Computed values

HSE06 with independent particles predicts that zircon VGdO4 has an Abbe number from the HSE06 band structure of 31.8, an independent-particle optical dielectric constant from the HSE06 band structure of 3.96 and an absorption coefficient α at λ = 193 nm from the HSE06 band structure of 44.79 per μm.